Simulation summary

Task: estimate the r2SCAN result for Sc₂W₂BC₂ (P1) (+1.6% (001) biaxial strain).
Answer: volume 13.7 Å3/atom

Task: estimate the PBEsol result for Re4Fe2CoNi3 (P4mm).
Answer: volume 12.2 Å3/atom

Q: What does SevenNet-l3i5 (machine-learned potential) give for Cs₂PdHg₂Cl₈ (C2/m)?
A: The volume is 33.7 Å3/atom.

Q: What does PBEsol give for BaAgZn6 (P4/mmm)?
A: The volume is 19.9 Å3/atom.

Q: What does EAM (force field) give for Ta2WMo6 (C2/m) (-1% uniaxial strain along [001])?
A: The volume is 16.0 Å3/atom.

Task: estimate the r2SCAN result for LiC₂Se₂ (C2/m).
Answer: volume 21.1 Å3/atom

Q: What does PET-MAD-S 1.6 (machine-learned potential) give for CsRbH₂ (P4/mmm) (-1.2% (110) biaxial strain)?
A: The volume is 25.2 Å3/atom.

Q: What does PET-OMAD-S (machine-learned potential) give for SnAu₂SbBi₂ (Cm) (external pressure of 2 GPa) (remark: doubtful)?
A: The volume is 26.1 Å3/atom.

Task: estimate the PBEsol result for YScZnIn (P-43m).
Answer: volume 21.8 Å3/atom

Q: What does r2SCAN give for Ga₂Al₅As₇ (R3m)?
A: The volume is 22.8 Å3/atom.

Task: estimate the MS2 result for Rh3NiAl4 (P4/mmm).
Answer: volume 12.8 Å3/atom

Q: What does PBEsol give for MgTl₂CdF₆ (P4/mmm) (external pressure of 12 GPa)?
A: The volume is 13.5 Å3/atom.